DFT results

PBEsol ΔSCF on r2SCAN+rVV10 geometries gives a C atom (in a molecule with no bond to the surface; bonded to 3 H and C) of intact adsorbed EtCOOH on (101) face of alpha-cristobalite SiO2 with 2.4 O-bound trimethylsilyl groups and 2.4 OH groups per square nanometre (θ = 0.61 nm⁻²) (remark: not checked against measurements; one of several forms of this termination; at best metastable, as a reacted form is lower) a C 1s CLS vs. C bonded to 3 H and C in gas-phase propionic acid of -0.99 eV.